Calculated properties

We ran HSE on tetragonal BaTiO3 [P4mm] (at 2.5 GPa) and found that its computed smallest direct gap is 3.717 eV. In experiments on BaTiO3 (tetragonal, P4mm) at ambient pressure, the smallest direct gap is 3.05 eV (single crystal, 298 K, from k^2 extrapolation, optical absorption edge).